Simulation summary

Within r2SCAN+rVV10, Ba2Sr5Bi3P2 in I4/mmm is found to have a mean atomic volume of 39.6 Å^3/atom.
Within DFT-r2SCAN, Sr<sub>2</sub>GdPaO<sub>6</sub> in Fm-3m is found to have a mean atomic volume of 16.9 Å^3/atom.
Fr2PoO3 in P-3 was studied in r2SCAN+rVV10, where its mean atomic volume equals 27.5 Å^3/atom.
Tl<sub>2</sub>CdSnCl<sub>6</sub> in R-3 was studied in r2SCAN+rVV10, where its mean atomic volume equals 28.9 Å^3/atom.
KLu(CO<sub>3</sub>)<sub>2</sub> in C2/c was studied in DFT-r2SCAN, where its mean atomic volume equals 12.6 Å^3/atom.
Nb<sub>3</sub>V<sub>8</sub>In in P3m1 was studied in DFT-r2SCAN, where its mean atomic volume equals 15.2 Å^3/atom.
Within DFT-r2SCAN, CaPd<sub>3</sub>Sn<sub>2</sub> in P6/mmm is found to have a mean atomic volume of 20.7 Å^3/atom.
Within DFT-r2SCAN, La<sub>3</sub>InCrS<sub>7</sub> in P1 is found to have a mean atomic volume of 23.8 Å^3/atom.
Within r2SCAN+rVV10, Tl2Zr(BO3)2 in R-3m is found to have a mean atomic volume of 13.9 Å^3/atom.
Rb<sub>3</sub>Sn<sub>4</sub>Br<sub>12</sub> in Im-3 was studied in r2SCAN+rVV10, where its mean atomic volume equals 37.7 Å^3/atom.
Within r2SCAN+rVV10, Rb<sub>4</sub>AgBr<sub>3</sub> in Cmmm is found to have a mean atomic volume of 41.3 Å^3/atom.
Within DFT-r2SCAN, Sc<sub>5</sub>Ga<sub>2</sub>As in Amm2 is found to have a mean atomic volume of 20.4 Å^3/atom.